Crystal, Case, Method, Widest angle at tantalum between Ta–Cl and Ta–S bonds [deg]
gaseous TaCl4(StBu), name: (tert-butanethiolato)tetrachlorotantalum, ωB97X-D3(BJ), 117